Calculated properties

a-InGaZnO (In:Ga:Zn = 1:1:2), O atom (bonded to 1 In, 1 Ga and 2 Zn; 2.45 Å from the defect) at two interstitial H from a split H2 (charge 0; as one H on metal and a hydroxyl; the metals nearest to either H are Zn at 1.6 Å, Zn at 2.5 Å, In at 2.6 Å, In at 2.6 Å and In at 2.8 Å) by HSE06 on r2SCAN geometries (remark: such values missed their lab check; a learned potential made the glass) -> oxygen-17 quadrupolar coupling C_Q -2.69 MHz
a-InGaZnO (In:Ga:Zn = 1:3:6), O atom (bonded to 2 Ga and 1 Zn; 2.88 Å from the defect) at an O vacancy holding one H (charge -1; as H on metal; the missing O was bonded to 1 In, 1 Ga and 2 Zn; nearest metals Zn at 1.6 Å, Zn at 1.8 Å, Ga at 2.2 Å, In at 2.3 Å and Zn at 2.6 Å) by DFT (r2SCAN) (remark: such values missed their lab check; a learned potential made the glass; it may ionize in a larger cell; metals trap two of the electrons, and in HSE06 such forms are almost never as stable as charge +1) -> oxygen-17 quadrupolar coupling C_Q 4.75 MHz, EFG asymmetry parameter η 0.59
a single Au adatom on Rh(110) by transition-state theory on RPBE with PBEsol's prefactor (remark: the same calculation in r2SCAN+rVV10 missed its lab check on barriers) -> single-path hopping rate in the second most favourable direction at 25 °C 0.22 s⁻¹, single-path hopping rate in the second most favourable direction at 100 °C 90 s⁻¹, single-path hopping rate in the second most favourable direction at 250 °C 87000 s⁻¹, single-path hopping rate in the second most favourable direction at 400 °C 3.9e+06 s⁻¹
inward diffusion of S at the Si-terminated ZrSi2(021) surface, axes c < a < b, 1.6 S atoms/nm², from its most stable site on the surface to that up to 2.58 Å deep by r2SCAN+rVV10 + harmonic transition-state theory on rescaled rev-vdW-DF2 geometries and vibrations (remark: not checked against measurements) -> base-10 logarithm of the rate constant in s⁻¹ at 200 °C -40.2, base-10 logarithm of the rate constant in s⁻¹ at 300 °C -31.0, base-10 logarithm of the rate constant in s⁻¹ at 400 °C -24.5